[RPBE//rev-vdW-DF2] the reaction AlH(CH3)2* → Al(CH3)2* + H* on Al/Ir-terminated IrAl(110) precovered with 2.9 PF3 per nm², 1.02 nm² cell (remark: this method puts whole depositions too far uphill; a bond is so stretched that an adsorbate may be little more than its pieces): reaction energy (each species adsorbed separately) = -0.22 eV
[RPBE//r²SCAN+rVV10] fluorinated bixbyite In2O3(111), with 10.1 F per nm², etch step *InF4 + HCl(g) → *InF4-Cl + H (on 1 F) (HCl splitting its H-Cl bond), 1.78 nm² cell (remark: not checked against measurements; other bonds change too; the product isn't quite the equation's; the surface has many forms, and lower ones may exist): reaction energy (from the separated reactants to the product) = -0.21 eV
[optB88-vdW//rev-vdW-DF2] conversion of the ring species cyclo[CCHCHCHCHCH]* to cyclo[CCCHCHCHCH]* with release of H* onto Pt(111) (remark: not checked against measurements): reaction energy (each species adsorbed separately) = -0.06 eV
[RPBE//rev-vdW-DF2] reaction Ni(tmeda)(CH3)Cl* → Ni(tmeda)Cl* + CH3* on Ni(111), tmeda: tetramethylethylenediamine (remark: this method puts whole depositions too far uphill): reaction energy (each species adsorbed separately) = -0.95 eV
[optB88-vdW//rev-vdW-DF2] reaction dmap* + HI* → Hdmap* + I* on Cu(111), Hdmap: 1-dimethylamino-2-propanol, dmap: 1-dimethylamino-2-propoxide (remark: not checked against measurements): reaction energy (each species adsorbed separately) = -1.27 eV
[RPBE//rev-vdW-DF2] the reaction O3* → O2* + O* on Ru(10-15) precovered with 8.9 O per nm², 1.35 nm² cell (remark: not checked against measurements; an adsorbed state may be short-lived; it may split as it lands; the layer rearranges into a higher form than its reference, and a lower one may exist; the search may have missed a lower arrangement of the layer): reaction energy (each species adsorbed separately) = -1.88 eV
[RPBE//rev-vdW-DF2] PCH₃* → CH₃* + P* step on the (001) face of Al/Cu-terminated η2-CuAl, indexed with b < c < a (remark: not checked against measurements): reaction energy (each species adsorbed separately) = -0.57 eV
[optB88-vdW//rev-vdW-DF2] Rh(CH₂CHCH₂)₃(a) → Rh(CH₂CHCH₂)₂(a) + CH₂CHCH₂(a) on the rhodium (100) surface (remark: this method puts whole depositions too far uphill; a bond is so stretched that an adsorbate may be little more than its pieces): reaction energy (each species adsorbed separately) = -0.69 eV
[HSE06-D3(BJ)//r²SCAN+rVV10 with a CCSD(T) cluster correction] Si(111) with every top Si atom bearing a single H, etch step (*Si)2SiI2 + I(g) → (*Si)SiI3 + *Si• (I• breaking the Si-Si back bond; once the site has reacted with 1 HI), cell area 1.15 nm² (remark: not checked against measurements; the path was followed in a higher electronic state; without the halogen atom's spin-orbit coupling): reaction energy (from the separated reactants to the product) = -0.23 eV
[rev-vdW-DF2] reaction Mo((CH3)3CN)2* → Mo(CH3C(CH2)(CH3)N)((CH3)3CN)* + H* on Si-terminated Mo5Si3(110) (remark: this method puts whole depositions too far uphill): reaction energy (each species adsorbed separately) = -0.61 eV
[r²SCAN+rVV10//rev-vdW-DF2] dissociation of adsorbed NH₃ into adsorbed NH₂ and H on C₆H₆-precovered Mo(321) (1.2 C₆H₆ per nm²), A = 1.67 nm² (remark: not checked against measurements): reaction energy (each species adsorbed separately) = -1.59 eV
[rev-vdW-DF2] surface step CH₂OH* → CH₂* + OH* on Al-terminated ZrAl₃(110) with the D0₂₃ structure (remark: not checked against measurements): reaction energy (each species adsorbed separately) = -1.88 eV
[RPBE//rev-vdW-DF2] the reaction Si2H6* → SiH3SiH2* + H* on Ru/Si-terminated CsCl-type RuSi(110) precovered with 14.4 Si per nm², 0.97 nm² cell (remark: not checked against measurements; the surface itself rearranges): reaction energy (each species adsorbed separately) = -0.45 eV
[rev-vdW-DF2//r²SCAN+rVV10] uncovered Nb(110) surface, reaction TiCl4 → TiCl3* + Cl* (dissociative adsorption), surface supercell of 1.23 nm² (remark: not checked against measurements; a structure isn't fully relaxed): reaction energy (from the separated reactants to the product, at the best site found) = -4.19 eV
[RPBE//rev-vdW-DF2] Al(acac)Cl₂(ads) → AlCl₂(ads) + acac(ads) on NiAl(100) with Al termination, acac: acetylacetonate (remark: this method puts whole depositions too far uphill; an adsorbate has partly split): reaction energy (each species adsorbed separately) = 0.30 eV
[optB88-vdW//rev-vdW-DF2] surface reaction OH(ads) → H(ads) + O(ads) on Al-terminated Ni₂Al₃(101̄1) (remark: not checked against measurements): reaction energy (each species adsorbed separately) = -0.87 eV